Calculated properties

Ti diffusion along the Σ9 (114)[1-10] symmetric tilt grain boundary in bcc W / GGA-PBEsol (remark: the same calculation in r2SCAN missed its lab check) / migration energy of the substitutional titanium–tungsten vacancy complex along [1-10] 2.40 eV / migration energy of the substitutional titanium–tungsten vacancy complex along [22-1] 2.47 eV / Ti interstitial(cy) migration barrier along [1-10] 1.36 eV / Ti interstitial(cy) migration barrier along [22-1] 2.26 eV